r2SCAN gives a (331) slab of LiPd6Ge (lithium palladium germanide) (Fm-3m) a surface energy of 1.41 J/m².

r2SCAN gives a (11-21) slab of SrAu5 intermetallic (P6/mmm) a surface energy of 0.82 J/m².

r2SCAN predicts that a (010) slab of HgCu2GeTe2S2 (Fmm2) has a surface energy of 0.34 J/m².

r2SCAN+rVV10 predicts that a (014) slab of RbAgSe4 (rubidium silver selenide) (P2_12_12_1) has a surface energy of 0.31 J/m².

r2SCAN predicts that a (10-11) slab of Ge2Te3 (P-3) (remark: perhaps lowered by a distortion) has a surface energy of 0.11 J/m².

r2SCAN predicts that the (221) surface of L12 Ni3Sn (Pm-3m) (no spin) has a surface energy of 1.79 J/m².

r2SCAN+rVV10 gives a (110) slab of BaZn2O3 (barium zinc oxide) (Immm) a surface energy of 1.13 J/m².

r2SCAN predicts that the (301) surface of Ta2CrB2 (P4/mbm) (no spin) has a surface energy of 3.89 J/m².

r2SCAN predicts that a (211) slab of Hf3Ge2 (hafnium germanide) (P4/mbm) has a surface energy of 1.87 J/m².

r2SCAN predicts that a (103) slab of CaPd5As2 (calcium palladium arsenide) (Immm) has a surface energy of 0.97 J/m².

r2SCAN predicts that a (110) slab of HgTl2SiTe4 (I-42m) (remark: may be polar) has a surface energy of 0.40 J/m².

r2SCAN+rVV10 predicts that the (100) surface of Sc3MgIn (Cmcm) has a surface energy of 1.33 J/m².